{"compound": "α-cristobalite SiO2(101) with 4.9 single silanols per nm²", "system": "C atom (in a molecule with no bond to the surface; bonded to H and 2 C; one of 5 alike) of intact adsorbed SiPh(OMe)3, coverage 0.61 per nm²", "method": "r2SCAN on r2SCAN+rVV10 geometries", "Bader charge on C in the ground state [e]": 0.03, "Bader charge on core-ionised C, counting the hole's positive charge [e]": -1.24, "Bader electrons gained by the adsorbate upon core-hole creation (overestimates the charge transfer)": 0.04, "max–min spread in initial-state C 1s chemical shifts among like atoms [eV]": 0.12}